Computed values

HSE06 on r²SCAN geometries gives an O atom (neighbours Ga at 1.86 Å (which has 4 O), In at 2.02 Å (4 O), In at 2.34 Å (5 O); 1.7 Å from the defect) at an O vacancy (charge +2; the missing O was bonded to 2 In and 1 Ga; nearest metals In at 1.6 Å, Ga at 2.6 Å, In at 2.6 Å, Ga at 3.1 Å and Ga at 3.6 Å) in non-crystalline In-Ga oxide of metal composition In:Ga = 1:2 (remark: such values missed their lab check; a learned potential made the glass; includes a lasting rearrangement of the glass) a C_Q(¹⁷O) of 7.44 MHz and an electric-field-gradient (EFG) asymmetry η of 0.24.

r²SCAN predicts that antipolar o-HfO<sub>2</sub> (Pbca) with 6.25% Li cation substitution compensated by 4.69% vacancies on the O sublattice (stress-free, Hf<sub>30</sub>Li<sub>2</sub>O<sub>61</sub> SQS supercell, one configuration) (remark: not checked against measurements) has an energy difference from the polar Pca2_1 phase, E − E(Pca2_1) of -6.6 meV per formula unit.

HSE06 at r²SCAN's lattice gives F incorporated on the N sublattice paired with As incorporated on the N sublattice in gallium nitride GaN (Cs geometry, charge q = +2) a F–Ga separation averaged over 3 neighbours of the defect's fluorine atom (72-site supercell, single-k-point sampling) of 2.190 Å.

HSE gives a Na interstitial paired with Ga incorporated on the Si sublattice in alpha-quartz SiO<sub>2</sub> (P3<sub>2</sub>21, #154) (lowest-energy configuration for each charge state) (remark: the supercell may bias an open shell's anisotropy; not checked against measurements) a CTL (+1/0) referenced to the valence band edge, cell volume changed hydrostatically by -1.5% of 0.502 eV, a CTL (+1/0) referenced to the valence band edge, cell volume changed hydrostatically by +1.5% of 0.464 eV, a defect level E(+1/0) − E<sub>v</sub>, (001) biaxial strain of -2% of 0.568 eV, a defect level E(+1/0) − E<sub>v</sub> in the most stable orientation, uniaxially stressed along [100] to -1% strain of 0.529 eV and a defect level E(+1/0) − E<sub>v</sub> in the most stable orientation, uniaxially stressed along [100] to +1% strain of 0.452 eV.

r²SCAN+rVV10 gives antipolar o-Hf<sub>0.5</sub>Zr<sub>0.5</sub>O<sub>2</sub> (Pbca) with 3.12% Ba cation substitution compensated by 1.56% vacancies on the O sublattice (-1% biaxial strain relative to the polar phase's (111) plane, lowest-energy orientation for this phase, one Zr<sub>16</sub>Hf<sub>15</sub>BaO<sub>63</sub> SQS cell) an effective coordination number of barium of 7.2, a mean interatomic distance from Ba to its bonded neighbors of 2.614 Å, an effective coordination number of hafnium of 6.7, a mean interatomic distance from Hf to its bonded neighbors of 2.124 Å, an effective coordination number of zirconium of 6.7 and a mean interatomic distance from Zr to its bonded neighbors of 2.142 Å.

HSE06 (partly with r²SCAN force constants) + T-matrix predicts that Mg on Zn's site in wurtzite ZnO (P63mc) (neutral) (remark: not checked against measurements) has a lowest resonant phonon-scattering frequency, sharp or broad, from the scattering phase shifts of 5.5 THz.

r²SCAN+rVV10 predicts that the reaction NH3(g) + Cl* → NH2* + HCl(g) (exchange with a surface group; the molecule's H atom bonds to the surface group's Cl atom, and the rest of the molecule stays on the surface) at a surface Al atom on otherwise clean AlN(10-10) (a neighbouring N bears H, 1.23 nm² cell) (remark: charges from the smooth valence density) has a Bader charge on the reacting Al atom in the transition state of 2.38 e, a Bader charge on the reacting Cl atom in the transition state of -0.49 e, a Bader charge on the reacting N atom in the transition state of -1.53 e and a Bader charge on the reacting H atom in the transition state of 0.39 e.

ωB97X-D3(BJ) gives gaseous Ti(MeCp)H3 (name: trihydrido(methylcyclopentadienyl)titanium) a ZPE of 3.581 eV.

transition-state theory on r²SCAN+rVV10 gives a single W adatom on Ta-substituted Al(111) (Ta in 1/4 of the top layer) (remark: not checked against measurements; the adatom is metastable, as it's lower once it enters or rearranges the surface; the added element's arrangement is assumed) a single-path hopping rate in the most favourable direction at 25 °C of 0.0018 s⁻¹, a single-path hopping rate in the most favourable direction at 100 °C of 2.1 s⁻¹, a single-path hopping rate in the most favourable direction at 250 °C of 6300 s⁻¹ and a single-path hopping rate in the most favourable direction at 400 °C of 540000 s⁻¹.

r²SCAN predicts that an O atom (bonded to 2 Ga and 1 Zn; 2.82 Å from the defect) at an O vacancy holding one H (charge -1; as H on metal; the missing O was bonded to 1 Ga and 2 Zn; nearest metals Ga at 1.7 Å, Zn at 2.0 Å, Zn at 2.3 Å, Zn at 2.8 Å and Ga at 3.6 Å) in amorphous Ga-Zn oxide (Ga:Zn = 1:1) (remark: such values missed their lab check; a learned potential made the glass; it may ionize in a larger cell; metals trap two of the electrons) has a C_Q(¹⁷O) of 4.97 MHz and an electric-field-gradient (EFG) asymmetry η of 0.89.

r²SCAN+rVV10 predicts that the band of the skeletal bend at CH bonded to two C and Ru (mixed with the skeletal bend at CH bonded to two C and two Ru; antisymmetric Ru-C stretch of CH bonded to two C and Ru; the 4th highest in wavenumber of 4 such; one mode per cell) at the reacting site after the step RuCp2 → C10H9Ru* + H* (RuCp2 dissociates at a C-H bond of a ring) on uncovered (0001) face of ruthenium (in-plane cell area of 1.0 nm²) (remark: the product may have lower forms) has a relative contribution of the named vibration to the band of 34 %.

CCSD(T)//ωB97X-D3(BJ) predicts that the gas-phase protolysis MoO(NH2)Cl3 + NH3 → MoO(NH2)2Cl2 + HCl (remark: the same calculation in ωB97M-V missed its lab check on transition metals' reaction enthalpies) has a molar reaction enthalpy Δ<sub>r</sub>H at T = 298 K of 12.0 kJ/mol.

ωB97M-V/SMD//B3LYP-D4 predicts that H<sub>3</sub>PO<sub>4</sub> attack on a Cd(OH)(H<sub>2</sub>O)<sub>2</sub>-TeH cluster representing CdTe with Cd–Te bond rupture in aqueous medium (3 additional explicit water molecules, 1 M etchant, direct pathway without an adduct, not the lowest path found) (remark: this method missed its lab check; the metal has fewer neighbors than in many solids, so may react far more easily than its film; the metal may hold too few waters; ωB97M-V's barriers on metals are below measured ones) has a maximum Gibbs energy rise from the reactants or any minimum to a later transition state at 25 °C of 55.9 kJ/mol.

HISS predicts that fluorine incorporated in place of oxygen in an amorphous In-Zn-O network (In-to-Zn ratio of 1 to 5) (remark: a learned potential made the glass; not checked against measurements; the sites that gave a value needn't be typical) has a SD over sites of the energy of incorporation from ½F<sub>2</sub> into an existing oxygen vacancy (charge 0 before, +1 after, Fermi level at the conduction band edge) of 0.41 eV.

r²SCAN with semicore states gives an O atom (bonded to 3 In at 2.14 to 2.18 Å) in amorphous In-Zn oxide (In:Zn = 2:1) (defect-free, quenched sample 7) (remark: such values missed their lab check; a learned potential made the glass) a C_Q(¹⁷O) of 4.30 MHz.

r²SCAN gives an O atom (bonded to 2 In and 1 Zn; 3.84 Å from the defect) at an O vacancy holding one H (charge -1; as H on metal; the missing O was bonded to 3 Ga; nearest metals Ga at 1.7 Å, Ga at 2.0 Å, Ga at 2.2 Å, Ga at 3.0 Å and Zn at 3.3 Å) in a-InGaZnO<sub>4</sub> obtained at a quenching rate of 3 K ps⁻¹ (remark: such values missed their lab check; a learned potential made the glass; metals trap two of the electrons, and in HSE06 such forms are almost never as stable as charge +1) a C_Q(¹⁷O) of 6.02 MHz and an electric-field-gradient (EFG) asymmetry η of 0.48.